Simulation summary

ScCaAs [I4/mmm] by r2SCAN => closest Sc–As contact distance 2.91 Å, closest Ca–As contact distance 3.05 Å
AlCuSrGe₂ [I-4m2] by r2SCAN => closest Al–Ge contact distance 2.55 Å, closest Cu–Ge contact distance 2.55 Å, closest Sr–Ge contact distance 3.29 Å